Simulation summary

rhombohedral IGZO (ZnInGaO4) (space group R3m, rhombohedral), antimony replacing zinc, ordered model, charge +2, 1 unpaired electron by r2SCAN meta-GGA → separation between the antimony atom and each of its 3 nearest oxygen atoms 2.01 angstrom, Sb–O bond-stretching stiffness for each of the 3 O atoms closest to Sb 12.8 eV/Å², distance between Sb and its 4th closest O neighbour 2.02 angstrom, spring constant along the line from antimony to the 4th closest oxygen atom 9.6 eV/Å², distance between Sb and its 5th closest O neighbour 2.29 angstrom, spring constant along the line from antimony to the 5th closest oxygen atom -0.5 eV/Å²
clean (110) surface of InP, etch step COF2(g) → COF (on 1 P) + F (on 1 In) (COF2 breaking its C-F bond), 1.47 nm² cell by RPBE//r2SCAN+rVV10 (remark: not checked against measurements; the adsorbed state is a chemically bound adduct; the path starts from an adduct) → adsorption energy before reaction (negative if bound) 0.08 eV
one V atom on free-standing monolayer 1T-HfSe2 with one Se vacancy in the upper face by r2SCAN+rVV10 (remark: not checked against measurements; may not be converged) → energy barrier for penetration through the sheet from above, measured from the landing site 1.91 eV, crossing barrier from the lower face to the upper face, with the landed adatom as initial state 1.95 eV
cubic boron nitride, molybdenum in an interstitial position, neutral, 1e20 defects/cm³ by r2SCAN + T-matrix and Boltzmann transport (remark: this method missed its lab check) → suppression of the phonon thermal conductivity at 300 K 79 %, extra thermal resistivity at T = 300 K 4.5 m K/kW
Mo(110) (clean surface), surface Mo atom (bonded to 10 Mo, and to Ti of the adsorbate; 0.1 Å below the adsorbate-free surface's top heavy atom) beside intact adsorbed TiF4, coverage 0.89 per nm² by RPBE ΔSCF on r2SCAN+rVV10 geometries (remark: its lab check passed, but had no case like this) → Mo 3d5/2 BE (vs. E_F, one-point calibration to experiment) 227.43 eV, Mo 3d5/2 BE shift from the substrate signal -0.47 eV
hydrogen-terminated germanium (111) with one Ge-H bond per top-layer atom, etch step (*Ge)3GeH + H(g) → (*Ge)2GeH2 + *Ge• (H• breaking the Ge-Ge back bond), 1.25 nm² cell by rev-vdW-DF2//r2SCAN+rVV10 (remark: not checked against measurements) → reaction energy from separated reactants to product -0.98 eV
the aqueous cleavage of the Si-Si bond of SiH(OH)-Si on an edge of a ten-atom cage cut from silicon and capped with H, as on a (100) face (a cluster model of silicon) by acid hydrolysis with H3O⁺, 3 further explicit waters, etchant at 1 mol/L, direct path with no adduct by ωB97M-V/SMD//B3LYP-D4 (remark: this method missed its lab check; in ωB97M-V/SMD it lies below a neighboring minimum, so is no barrier from that side; probably too high, as the hydronium must stay beside the bond) → Gibbs free energy of TS2 (2 H transfers) relative to the separated reactants at 25 °C 123.3 kJ mol⁻¹
LaAlO3 in non-crystalline form, reaction Al-O + CH3OH → Al-OCH3 + H-O of one molecule with one Al-O bond, at one 1.75 Å bond picked as typical, with the attacked Al bonded to 4 O, and the leaving O to 2 Al and 2 La at angles of 85°, 121° and 126° to the bond by r2SCAN+rVV10 (remark: a learned potential made the glass; the attacked bond doesn't fully break; a higher saddle may lie on the way) → theoretical supercell bandgap at the Γ point in the transition state 4.01 eV
Ta2O5 in non-crystalline form, reaction Ta-O + HBr → Ta-Br + H-O of one molecule with one Ta-O bond, at one 1.93 Å bond picked as typical, with the attacked Ta bonded to 5 O, and the leaving O to 2 Ta at an angle of 135° to the bond by PBE0-D3(BJ) on r2SCAN+rVV10 geometries (remark: a learned potential made the glass) → theoretical Γ-point band gap of the cell before the molecule is introduced 5.48 eV, theoretical HOMO–LUMO gap of the reactant-complex cell at Γ 5.33 eV
the reaction N2H4* → NH2NH* + H* on Ru(0001) precovered with 1.3 chd per nm², 1.59 nm² cell, chd: 1,3-cyclohexadiene by RPBE//rev-vdW-DF2 (remark: not checked against measurements; the search may have missed a lower arrangement of the layer) → energy change of the surface reaction, each species adsorbed on its own -0.70 eV
amorphous phase of In-Ga-Zn-O with 1:3:6 cation stoichiometry, O atom (neighbours Zn at 1.95 Å (which has 4 O), Ga at 1.96 Å (3 O), Zn at 1.98 Å (4 O), In at 2.21 Å (5 O); 3.21 Å from the defect) at an O vacancy (charge 0; the missing O was bonded to 1 Ga and 2 Zn; nearest metals Zn at 1.3 Å, Ga at 1.6 Å, Ga at 2.8 Å, Zn at 2.9 Å and Zn at 3.4 Å) by r2SCAN ΔSCF (remark: not checked against measurements; a learned potential made the glass) → oxygen 1s core-level binding energy minus its mean value in the film without defects 0.04 eV
WCl5 on hydroxylated monoclinic HfO2(001) with 7.6 bridging OH per nm², coverage 0.95 per nm², intact by r2SCAN+rVV10 (remark: a bond of the surface opens) → total Bader charge summed over the adsorbate atoms, net of nuclear charge -0.37 e, VL shift upon adsorption 0.94 eV, magnitude of the net Hirshfeld spin moment on the adsorbate 1.01 Bohr magnetons
amorphous SiO2 with 4.1 Si-CH3 per nm², N atom (in NO; bonded to O, and to C of the surface) of reacted NO (turned into CH3NO (with CH3 from the slab, on Si)), coverage 0.69 per nm² by r2SCAN ΔSCF on r2SCAN+rVV10 geometries (remark: not checked against measurements; one small patch, and a learned potential made the glass; other products may be lower; about the mean of a spin-split line) → initial-state N 1s chemical shift referenced to N bonded to 3 H atoms in the free NH3 molecule 2.26 eV
cubic magnesium aluminium oxide (MgAl2O4) (space group Fd-3m, cubic), decohesion between adjacent (100) planes, spinel structure, cut between atomic planes 0.90 Å apart, with O outermost on one side and Mg on the other by r2SCAN+rVV10 on r2SCAN geometries (remark: not checked against measurements; may depend on the slab's thickness) → unrelaxed work of separation (both surfaces combined) 6.10 J/m²
one Se atom on free-standing graphene with a divacancy whose 4 rim atoms each carry one H, where it lands by r2SCAN+rVV10 → perpendicular distance to the sheet mid-plane 2.24 angstrom, AIM atomic charge q(Se) -0.03 e, magnetic moment in the PAW sphere of Se 0.00 Bohr magnetons, shortest distance between the guest Se and the C atoms of the sheet 2.02 angstrom, max. atomic displacement (sheet) 0.33 angstrom, M_tot (spin) 0.00 Bohr magnetons
Ni(111) (clean surface), C atom (in C6H5CoO; bonded to H, 2 C and Co; one of 5 alike) of the adsorbed product of the step CoCp(CO)2 → Co(C5H5)(CO)* + CO*, coverage 1.20 per nm² by PBEsol ΔSCF on r2SCAN+rVV10 geometries (remark: not checked against measurements; the product may have lower forms) → core-level C 1s binding-energy shift (relative to C bonded to H, 2 C and Co in gaseous CoCp(CO)2, after adding the adsorbate-free surface's work function) -1.58 eV